Task: estimate the r²SCAN result for K3NaMoWO8 [P3m1] (+1% uniaxial strain along [11-20], other dimensions held).
Answer: elastic strain energy 0.268 meV atom⁻¹ and applied uniaxial stress (σ > 0 for tension) 0.503 GPa

Task: estimate the r²SCAN result for AlLiTe$_{2}$O$_{8}$ [C2/m, No. 12].
Answer: mass per unit volume 4.626 g/cm³, mean nearest-neighbor separation 1.834 angstrom, lattice parameter a 8.441 angstrom, cell parameter along the b axis 5.539 angstrom, c lattice constant 6.411 angstrom and β angle of the conventional unit cell 92.45 degrees

Task: estimate the LDA result for Mo$_{2}$WSe$_{2}$Te$_{4}$ [P$\bar{6}$m2, No. 187] (-4.5% biaxial strain in the (0001) plane) (remark: doubtful: the gap is so narrow that the bands may be crossed or inverted).
Answer: calculated direct band gap 0.777 eV

Q: What does r²SCAN give for Al$_{4}$GaAsSb$_{4}$ [R3m, No. 160] (+3% biaxial strain in the (0001) plane)?
A: The cell volume per atom is 29 Å3/atom.

Q: What does GGA-PBEsol give for InCuGe$_{2}$O$_{6}$ [R3, No. 146]?
A: The E$_{form}$ is -1.3 eV per atom.

Q: What does r²SCAN give for ZnMg$_{2}$N$_{2}$ [I4/mmm, No. 139] (-1% uniaxial strain along [100])?
A: The cell volume per atom is 12 Å3/atom.

Task: estimate the vdW-DF-C09 result for BI3 [P63/m] (at 8 GPa).
Answer: min. optical phonon freq. at Γ (imag. as negative) 57.94 1/cm

Q: What does rev-vdW-DF2 give for LiO$_{2}$Cl [Cmcm, No. 63] (remark: doubtful: the differences between the cells may be largely numerical noise or rounding; without LO-TO splitting)?
A: The highest phonon wavenumber at q = 0 (without LO–TO splitting) is 758 1/cm.